At the RPBE level, diffusion of the pair of substitutional Ru and a vacancy on Si sites along the (112)[1-10] symmetric tilt grain boundary in C11b WSi2 (remark: not checked against measurements) shows a ΔE_seg (reference: same defect in bulk WSi2, negative = segregation favored) of -2.39 eV.